With hybrid DFT (HSE06), we obtain for Pb$_{2}$TeO$_{5}$ [C2/c] a magnetic moment per atom of 0.00 μB per atom.
Calculations on Sr$_{23}$Hf$_{4}$OsO$_{32}$ [Cmmm] with DFT (r2SCAN) yield a calculated density of 5.52 g cm⁻³ and a cohesive energy of 5.78 eV/atom.